{"formula": "Rb2TeO2F4", "sg": "I4/m, No. 87", "case": "Sr on the Rb site (Sr_Rb), 1/8 substitution", "xc": "MACE-MPA-0 (machine-learned potential)", "substitution energy E_sub [eV]": -2.77}
{"formula": "Ba5Bi2OSe", "sg": "P4/mmm, No. 123", "case": "Sb on the Se site (Sb_Se), 1/4 substitution", "xc": "GGA-PBEsol", "remark": "doubtful", "substitution energy E_sub [eV]": 2.10}
{"formula": "Pb5CdS3Se3", "sg": "Pmm2", "case": "N substituting for S (site 1 of 3), 1 in 6", "xc": "GGA-PBEsol", "substitution energy E_sub [eV]": 3.36}
{"formula": "Sc2CuSe", "sg": "P21/m, No. 11", "case": "Te on the Se site (Te_Se), 1/8 substitution", "xc": "GGA-PBEsol", "remark": "doubtful: it relaxed to a cell whose proportions differ from the given one's by over 8%", "substitution energy E_sub [eV]": 1.41}
{"formula": "Zr2AuGe2", "sg": "P4/mbm, No. 127", "case": "Sc on the Zr site (Sc_Zr), 1/12 substitution", "xc": "optB88-vdW", "remark": "doubtful: it includes the strain energy of another functional's geometry", "substitution energy E_sub [eV]": -0.54}
{"formula": "GST124", "sg": "R3m, No. 160", "case": "Si on the Ge site (Si_Ge), 1/4 substitution", "xc": "optB88-vdW", "remark": "doubtful: it includes the strain energy of another functional's geometry", "substitution energy E_sub [eV]": 0.57}
{"formula": "TiSnPt2Se8", "sg": "P-1", "case": "Cl substituting for Se (site 4 of 4), 1 in 16", "xc": "TM", "remark": "doubtful: it includes the strain energy of another functional's geometry", "substitution energy E_sub [eV]": -0.99}
{"formula": "Ta3Mo13", "sg": "Amm2, No. 38", "case": "Nb on the Ta site (Nb_Ta) (site 1 of 2), 1/6 substitution", "xc": "GGA-PBEsol", "substitution energy E_sub [eV]": 0.15}
{"formula": "HfTiAsP", "sg": "P-6m2", "case": "Na substituting for Hf, 1 in 8", "xc": "r²SCAN", "substitution energy E_sub [eV]": 2.37}
{"formula": "LiCNS", "sg": "Pnma", "case": "Te substituting for S, 1 in 16", "xc": "HSE", "substitution energy E_sub [eV]": 1.32}
{"formula": "molybdenum triiodide", "sg": "Pmmn, No. 59", "case": "Te on the I site (Te_I) (site 2 of 4), 1/24 substitution", "xc": "rVV10", "remark": "doubtful: this method may have relaxed the cell to another structure than the given one", "substitution energy E_sub [eV]": 1.35}
{"formula": "La5AlSe8", "sg": "I-4", "case": "Br substituting for Se (site 1 of 2), 1 in 16", "xc": "rev-vdW-DF2", "remark": "doubtful: it includes the strain energy of another functional's geometry", "substitution energy E_sub [eV]": 0.30}
{"formula": "CaAgZnSi2", "sg": "I-4m2, No. 119", "case": "Cd on the Ag site (Cd_Ag), 1/5 substitution", "xc": "PET-OMat-S (machine-learned potential)", "substitution energy E_sub [eV]": 0.51}
{"formula": "Hf2Zr2C3O", "sg": "R-3m", "case": "S substituting for O, 1 in 4", "xc": "r²SCAN", "remark": "doubtful", "substitution energy E_sub [eV]": 3.06}
{"formula": "Pd5Al3", "sg": "Pbam, No. 55", "case": "Pt on the Pd site (Pt_Pd) (next to 5 Al and 7 Pd), 1/20 substitution", "xc": "vdW-DF-cx", "remark": "doubtful: it includes the strain energy of another functional's geometry", "substitution energy E_sub [eV]": -0.17}
{"formula": "4Hb-tantalum diselenide", "sg": "P63/mmc, No. 194", "case": "Lu on the Ta site (Lu_Ta) (site 2 of 2), 1/12 substitution", "xc": "r²SCAN", "remark": "doubtful: it includes the strain energy of another functional's geometry", "substitution energy E_sub [eV]": -1.02}
{"formula": "Nb4Cr4CN3", "sg": "Amm2, No. 38", "case": "S on the N site (S_N) (site 2 of 2), 1/6 substitution", "xc": "OFR2", "remark": "doubtful: it includes the strain energy of another functional's geometry", "substitution energy E_sub [eV]": 3.26}
{"formula": "MgHg2Zn2Se5", "sg": "I-4m2, No. 119", "case": "Cd on the Zn site (Cd_Zn), 1/10 substitution", "xc": "MACE-MPA-0 (machine-learned potential)", "substitution energy E_sub [eV]": 0.14}
{"formula": "ScNiZn4", "sg": "Pmma, No. 51", "case": "Mn on the Sc site (Mn_Sc), 1/4 substitution", "xc": "r²SCAN+rVV10", "substitution energy E_sub [eV]": 1.69}
{"formula": "WMoSe3Te", "sg": "P-3m1, No. 164", "case": "Bi on the Te site (Bi_Te), 1/8 substitution", "xc": "TM", "remark": "doubtful: it includes the strain energy of another functional's geometry", "substitution energy E_sub [eV]": 1.53}
{"formula": "Na2CdBr4", "sg": "Cmmm, No. 65", "case": "Rb on the Na site (Rb_Na), 1/8 substitution", "xc": "LDA", "substitution energy E_sub [eV]": 0.02}
{"formula": "VTaCSi", "sg": "P-3m1, No. 164", "case": "O on the C site (O_C) (next to 6 V), 1/8 substitution", "xc": "r²SCAN", "substitution energy E_sub [eV]": -1.74}
{"formula": "LiTlPb2O6", "sg": "R3, No. 146", "case": "In on the Pb site (In_Pb) (site 2 of 2), 1/8 substitution", "xc": "r²SCAN", "substitution energy E_sub [eV]": -0.24}
{"formula": "La7Zr", "sg": "Fm-3m, No. 225", "case": "Lu on the La site (Lu_La) (next to 12 La), 1/28 substitution", "xc": "r²SCAN+SOC", "remark": "doubtful", "substitution energy E_sub [eV]": 0.11}
{"formula": "SnGe8Si3", "sg": "P1, No. 1", "case": "Al on the Ge site (Al_Ge) (site 6 of 8), 1/16 substitution", "xc": "GGA-PBEsol", "substitution energy E_sub [eV]": 0.46}
{"formula": "Ge3N4", "sg": "I41/amd", "case": "Mo substituting for Ge (6-fold site), 1 in 12", "xc": "GGA-PBEsol", "substitution energy E_sub [eV]": 1.10}
{"formula": "Nb2Mn3Pt", "sg": "R-3m", "case": "Pd substituting for Pt, 1 in 4", "xc": "GGA-PBEsol", "substitution energy E_sub [eV]": 0.85}
{"formula": "WC-type niobium nitride", "case": "Mo on the Nb site (Mo_Nb), 1/18 substitution", "xc": "HSE", "substitution energy E_sub [eV]": 1.59}
{"formula": "Co2Al5", "sg": "P63/mmc", "case": "Rh substituting for Co (6-fold site), 1 in 8", "xc": "vdW-DF", "remark": "doubtful: it includes the strain energy of another functional's geometry", "substitution energy E_sub [eV]": -0.61}
{"formula": "Mn2Ta2O7", "sg": "C2/m, No. 12", "case": "P on the Ta site (P_Ta), 1/6 substitution", "xc": "GGA-PBEsol", "remark": "not the ground state", "substitution energy E_sub [eV]": 1.58}
{"formula": "zinc-blende ZnS", "sg": "F-43m", "case": "Pt substituting for Zn, 1 in 16", "xc": "SevenNet-0 (machine-learned potential)", "substitution energy E_sub [eV]": 1.48}
{"formula": "triclinic copper tungstate", "case": "Ti on the Cu site (Ti_Cu), 1/4 substitution", "xc": "GGA-PBEsol", "remark": "not the ground state", "substitution energy E_sub [eV]": -7.04}